polar o-Hf$_{0.5}$Zr$_{0.5}$O$_2$ with 6.25% of the cations replaced by Ba and 3.12% of the O sites left vacant as compensation, +2% biaxial strain relative to the polar phase's (111) plane, lowest-energy orientation for this phase, one Hf$_{15}$Zr$_{15}$Ba$_2$O$_{62}$ SQS cell
functional: r2SCAN+rVV10
remark: the best-oriented polar phase is strongly distorted
effective coordination number around O: 3.2
average first-shell bond length of O: 2.139 Å

wurtzite Zn$_{0.67}$Mg$_{0.33}$O doped with 4.17% Be on the cation sites, stress-free, Zn$_{30}$Mg$_{16}$Be$_2$O$_{48}$ SQS supercell, one configuration
functional: r2SCAN+rVV10
effective coordination number around O: 3.9
average first-shell bond length of O: 1.946 Å

antipolar orthorhombic (Pbca) Hf0.5Zr0.5O2 with Lu on 6.25% of the cation sites and compensating vacancies on 1.56% of the O sites, clamped to the polar phase's (111) plane at -2% biaxial strain, in its own lowest orientation, one quasi-random Hf15Zr15Lu2O63 cell
functional: r2SCAN+rVV10
effective coordination number around O: 3.4
average first-shell bond length of O: 2.127 Å

polar orthorhombic (Pca21) Hf$_{0.5}$Zr$_{0.5}$O$_2$ with Ce on 12.5% of the cation sites, -2% biaxial strain relative to the polar phase's (111) plane, lowest-energy orientation for this phase, one Hf$_{14}$Zr$_{14}$Ce$_4$O$_{64}$ SQS cell
functional: r2SCAN+rVV10
effective coordination number around O: 3.4
average first-shell bond length of O: 2.140 Å

Y-Mo co-doped Pbcn HfO$_2$ (12.5 cat.% Y, 6.25 cat.% Mo), stress-free, Hf$_{26}$Y$_4$Mo$_2$O$_{64}$ SQS supercell, one configuration
functional: r2SCAN+rVV10
effective coordination number around O: 2.7
average first-shell bond length of O: 2.064 Å

antipolar orthorhombic (Pbca) HfO2 with Al on 3.12% of the cation sites, Y on 3.12% of the cation sites and compensating vacancies on 1.56% of the O sites, stress-free, one quasi-random Hf30AlYO63 cell
functional: r2SCAN+rVV10
effective coordination number around O: 3.4
average first-shell bond length of O: 2.121 Å

antipolar orthorhombic (Pbca) Hf0.5Zr0.5O2 with Ho on 6.25% of the cation sites and compensating vacancies on 1.56% of the O sites, stress-free, one quasi-random Hf15Zr15Ho2O63 cell
functional: r2SCAN+rVV10
effective coordination number around O: 3.4
average first-shell bond length of O: 2.142 Å

zb-Zn$_{0.67}$Mg$_{0.33}$O:In with In on 4.17% of cation sites and compensating cation vacancies on 2.08%, stress-free, Zn$_{29}$Mg$_{16}$In$_2$O$_{48}$ SQS supercell, one configuration
functional: r2SCAN+rVV10
effective coordination number around O: 3.9
average first-shell bond length of O: 1.970 Å

tetragonal polymorph of HfO$_2$ (P42/nmc) with 6.25% of its cation sites taken by Ca and 12.5% by Ta, stress-free, Hf$_{26}$Ta$_4$Ca$_2$O$_{64}$ SQS supercell, one configuration
functional: r2SCAN+rVV10
remark: the tetragonal cell is distorted, and is tetragonal only on average
effective coordination number around O: 3.0
average first-shell bond length of O: 2.104 Å

Ba-doped antipolar orthorhombic Pbca Hf$_{0.5}$Zr$_{0.5}$O$_2$ with 3.12% Ba on the cation sites and 1.56% charge-compensating O vacancies on the O sites, +1% biaxial strain relative to the polar phase's (111) plane, lowest-energy orientation for this phase, one Zr$_{16}$Hf$_{15}$BaO$_{63}$ SQS cell
functional: r2SCAN+rVV10
effective coordination number around O: 3.3
average first-shell bond length of O: 2.145 Å

nonpolar orthorhombic Pbcn Hf$_{0.5}$Zr$_{0.5}$O$_2$ co-doped with 6.25% Al on the cation sublattice and 3.12% Cl on the anion sublattice, stress-free, Hf$_{15}$Zr$_{15}$Al$_2$O$_{62}$Cl$_2$ SQS supercell, one configuration
functional: r2SCAN+rVV10
effective coordination number around O: 2.9
average first-shell bond length of O: 2.074 Å
effective coordination number around Cl: 3.0
average first-shell bond length of Cl: 2.469 Å

Gd-doped antipolar orthorhombic Pbca Hf$_{0.5}$Zr$_{0.5}$O$_2$ with 12.5% Gd on the cation sites and 3.12% charge-compensating O vacancies on the O sites, 0% biaxial strain relative to the polar phase's (111) plane, lowest-energy orientation for this phase, one Hf$_{14}$Zr$_{14}$Gd$_4$O$_{62}$ SQS cell
functional: r2SCAN+rVV10
effective coordination number around O: 3.4
average first-shell bond length of O: 2.145 Å

polar orthorhombic (Pca21) Hf0.5Zr0.5O2 with Zn on 3.12% of the cation sites and compensating vacancies on 1.56% of the O sites, clamped to the polar phase's (111) plane at 0% biaxial strain, in its own lowest orientation, one quasi-random Zr16Hf15ZnO63 cell
functional: r2SCAN+rVV10
effective coordination number around O: 3.4
average first-shell bond length of O: 2.134 Å

polar orthorhombic (Pca21) Hf0.5Zr0.5O2 with Pr on 6.25% of the cation sites and compensating vacancies on 1.56% of the O sites, stress-free, one quasi-random Hf15Zr15Pr2O63 cell
functional: r2SCAN+rVV10
effective coordination number around O: 3.3
average first-shell bond length of O: 2.141 Å